Calculated properties

rhombohedral Ta5V2 (R-3m) by DFT (PBEsol) => N(E) within ~0.2 eV of EF 1.428 states/eV per atom